1. Ga3PAs2 in I-4m2, biaxial ε_∥ = +2.4%, (001) plane: r2SCAN meta-GGA average volume per atom 22.5 A^3/atom
2. Ag3Ti in P63/mmc, biaxial ε_∥ = -1%, (0001) plane: PBEsol+SOC N(E) within ~0.2 eV of E_F 1.068 states/eV per atom, maximum local spin moment 0.607 μB, maximum magnitude of the site-projected orbital moment 0.012 μB
3. RuFrF6 in R-3m: PBEsol+SOC maximum local spin moment 2.054 μB, maximum magnitude of the site-projected orbital moment 0.038 μB
4. AgCaF4 in I4/mcm: r2SCAN+SOC average volume per atom 13.7 A^3/atom
5. AuV in P4/nmm: DFT (PBEsol) magnetization M 0.20 Bohr magnetons per atom
6. MgZn3SeTe3 in R3m: PET-MAD-S 1.6+D3(BJ) (machine-learned potential) formation enthalpy -0.78 eV/atom
7. Pt5Rh in Cmmm: MACE-MPA-0 (machine-learned potential) (remark: without LO-TO splitting) top zone-centre optical mode 189 cm-1
8. Ag2PbSe2Te in Cmc21, on the lattice of Ag2SnSe2Te: DFT (PBEsol) N(E) within ~0.4 eV of E_F 0.494 states/eV per atom
9. Mg4RbSb3 in P4/mmm: HSE06 hybrid DFT calculated band-gap energy 1.34 eV
10. AlPdO2 in R-3m: rVV10 N(E) within ~0.2 eV of E_F 0.138 states/eV per atom
11. K4OI2 in I4/mmm: r2SCAN meta-GGA average volume per atom 34.8 A^3/atom
12. Zr6WPt in I4/mmm, -0.8% uniaxial strain along [110]: r2SCAN meta-GGA average transverse strain 0.267 %
13. Al2AgTa in P4/mmm: OFR2 N(E) within ~0.2 eV of E_F 0.270 states/eV per atom, ⟨v_F⟩ 5.806 10⁵ m/s
14. AgLiB2O4 in I-4: DFT (PBEsol) G_Hill 75.48 GPa, isotropic Young's modulus in the Voigt–Reuss–Hill (VRH) scheme 199.1 GPa, elastic stiffness coefficient c11 303.1 GPa, elastic stiffness coefficient c12 105.8 GPa, elastic stiffness coefficient c13 144.2 GPa
15. InHg2AgSe3S in Cm: r2SCAN meta-GGA Γ-point frequency of the computational cell's topmost phonon branch 274.7 cm-1, ΔH_mix relative to AgHg2InS4 (Cm) and AgHg2InSe4 (Cm) 9.457 meV/atom
16. PbTl2Cl4 in C2/m: DFT (PBEsol) ρ 5.336 g/cm3, avg. NN distance r_NN 2.914 Å, lattice constant a 15.35 Å, unit-cell edge length b 4.236 Å, lattice parameter c 8.302 Å, angle β between the conventional lattice vectors a and c 119.1 °
17. yavapaiite-type BaGeP2O8: DFT (PBEsol) formation enthalpy -2.43 eV/atom
18. AlPS2Se2 in P1: HSE06 hybrid DFT m_e* 0.78 m_e
19. AlAsSiSe in P3m1, +1% uniaxial strain along [11-20]: r2SCAN+D3(BJ) average volume per atom 24.0 A^3/atom
20. Al2Pt3La in P6/mmm, [0001]–[11-20] shear strain: +2.25%: HSE06 hybrid DFT (remark: without LO-TO splitting) top zone-centre optical mode 373 cm-1
21. Sr2PdSe in R-3m: r2SCAN meta-GGA average volume per atom 30.5 A^3/atom
22. Sn5HfSe12 in C2: AM05 calculated band-gap energy 0.94 eV
23. ZnKSb in F-43m: HSE06 hybrid DFT formation enthalpy -0.18 eV/atom
24. CaRb2ClI3 in Immm: DFT (PBEsol) (remark: doubtful) harmonic mean of the directional hole effective masses 1.387 m_e